Calculated properties

Formula	Space group	Functional	Result
Zn2SiO4 phase II	-	r2SCAN meta-GGA	number of electrons in occupied 3d states per Zn atom 9.9; zinc 3d band centre (filled states only, valence band top at zero) -3.99 eV; number of electrons in occupied 3p states per Si atom 0.9; silicon 3p band centre (filled states only, valence band top at zero) -4.32 eV; number of electrons in occupied 2p states per O atom 5.3; oxygen 2p band centre (filled states only, valence band top at zero) -2.83 eV
Ba6Si5N2	Pmmn	r2SCAN meta-GGA	atomic volume 28.6 Å³ per atom
orthorhombic MgPt2In2	Pmmn	r2SCAN meta-GGA	Re(ε) at 633 nm -11; imaginary part of the dielectric function at 633 nm 9.2
Y7Pd3	P63mc	r2SCAN meta-GGA	volume dependence of the magnetic moment, ∂ln m/∂ln V 0.37; bulk modulus (K) 57.6 GPa
orthorhombic Cu8AuZn4	Pmm2	r2SCAN meta-GGA	Re(ε) at 633 nm -16; imaginary part of the dielectric function at 633 nm 8.9
trigonal MnSnVCl6	P-31c	r2SCAN+U+rVV10	E above hull 29 meV/atom; crystal density 3.30 g/cm3; formation energy E_f calculated with spin–orbit coupling (SOC) -1.434 eV per atom
RhIrCuSi	F-43m	r2SCAN meta-GGA	absorption cross section per particle volume (C_abs/V) for a small sphere immersed in water, 400 to 700 nm 17 μm²/μm³; absorption cross section per particle volume (C_abs/V) for a small sphere immersed in water, 700 to 1350 nm 5.8 μm²/μm³
hexagonal Cr4GaAlC2	P-6m2	r2SCAN meta-GGA	maximum local spin magnetic moment μ_spin within a sphere 1.42 μ_B; energy difference E_non-AM − EAM between the most stable non-altermagnetic and altermagnetic orders -161 meV per magnetic atom
orthorhombic KNp2Se6	Immm	r2SCAN+rVV10	principal EFG component Vzz at the K site 0.25 ×10²¹ V/m²; EFG asymmetry parameter η at the K site 0.80; magnitude of the K quadrupole coupling constant 0.361 MHz; highest-frequency K NQR line 0.199 MHz
orthorhombic Hf3Co2Ni	Cmmm	r2SCAN meta-GGA	crystal density 12.4 g/cm3
SrMg7Ag5	Imm2	r2SCAN meta-GGA	bare Drude plasma energy 5.17 eV; lowest principal unscreened plasma frequency 4.97 eV; first (lowest) plasmon energy 9.29 eV; −ε1/ε2 at 633 nm 2.8; solar absorptance αs (opaque) 16 %; luminous transmittance of a 10 nm thick film 43 %
orthorhombic Zr3IrPd	Cmcm	r2SCAN meta-GGA	avg. Bader vol. (Zr) 15.7 Å³; avg. Bader vol. (Ir) 26.1 Å³; avg. Bader vol. (Pd) 21.1 Å³
monoclinic Ca3CuNi2(PO4)4	C2/c	r2SCAN+U shifted to the HSE06 gap	direct optical absorption onset E_onset at 1 μm⁻¹ 4.14 eV; calculated optical absorption onset relative to Eg 0.12 eV; direct optical absorption onset E_onset at 10 μm⁻¹ 5.07 eV; direct-transition absorption coefficient α(589 nm) 0.00 per μm; η_max of an ideal 0.5 μm thick solar cell (direct transitions only) 0.0 %
rhombohedral Ta2Nb5Co6	R-3m	r2SCAN meta-GGA	number of electrons in occupied 5d states per Ta atom 4.1; band center ε_5d − EF of occupied Ta states -2.36 eV; number of electrons in occupied 4d states per Nb atom 4.3; band center ε_4d − EF of occupied Nb states -2.33 eV; number of electrons in occupied 3d states per Co atom 7.8; band center ε_3d − EF of occupied Co states -2.31 eV
orthorhombic MgPtZn	Amm2	r2SCAN meta-GGA	avg. Bader vol. (Mg) 5.3 Å³; avg. Bader vol. (Pt) 25.6 Å³; avg. Bader vol. (Zn) 14.7 Å³
orthorhombic LaPdSb3	Pbcm	r2SCAN+rVV10	first-neighbor distance r(Pd–Sb) 2.68 angstrom; nearest-neighbour spacing d(Sb–Sb) 3.01 angstrom; first-neighbor distance r(La–Sb) 3.29 angstrom